Simulation summary

ZnTe [F-43m], Sn on Zn's site, in its lowest form at each charge by DFT-HSE06 (remark: not checked against measurements) -> isotropic principal value of the elastic dipole (positive if it expands the crystal) (charge +2, Fermi level at the valence band top) 7.6 eV
β-carborundum, point defect Fe(i), at the global minimum of its migration energy profile by DFT-r2SCAN (remark: not checked against measurements) -> isotropic principal value of the elastic dipole (positive if it expands the crystal) (charge +2, Fermi level at the valence band top) 9.1 eV
zinc-blende gallium monoarsenide [F-43m, no. 216], point defect Ru(Ga), lowest-energy configuration for each charge state by DFT-r2SCAN -> isotropic principal value of the elastic dipole (positive if it expands the crystal) (charge +1, Fermi level at the valence band top) -1.1 eV
rock-salt tantalum(IV) carbide [Fm-3m, no. 225], point defect Nb(Ta) by DFT-r2SCAN (remark: not checked against measurements) -> isotropic principal value of the elastic dipole (positive if it expands the crystal) 0.7 eV
cubic boron monoarsenide, point defect Bi(B), lowest-energy configuration for each charge state by HSEsol (remark: not checked against measurements) -> isotropic principal value of the elastic dipole (positive if it expands the crystal) (charge +2, Fermi level at the valence band top) 26.0 eV
zinc-blende AlAs [F-43m], interstitial Si, in the lowest form on its migration path by DFT-r2SCAN (remark: not checked against measurements) -> isotropic principal value of the elastic dipole (positive if it expands the crystal) (charge +2, Fermi level at the valence band top) 5.9 eV
3C-gallium monophosphide, point defect Mn(i), at the global minimum of its migration energy profile by DFT-r2SCAN (remark: not checked against measurements) -> isotropic principal value of the elastic dipole (positive if it expands the crystal) (charge +2, Fermi level at the valence band top) 8.9 eV
fcc cobalt metal, point defect Sn(Co) by RPBE (remark: this method missed its lab check) -> isotropic principal value of the elastic dipole (positive if it expands the crystal) 10.6 eV
cubic zinc monoselenide, point defect Au(Zn), lowest-energy configuration for each charge state by DFT-r2SCAN (remark: not checked against measurements) -> isotropic principal value of the elastic dipole (positive if it expands the crystal) (charge -1, Fermi level at the valence band top) 2.3 eV
zinc-blende indium monophosphide, vanadium incorporated on the indium sublattice, lowest-energy configuration for each charge state by DFT-HSE06 -> isotropic principal value of the elastic dipole (positive if it expands the crystal) (charge 0) -4.2 eV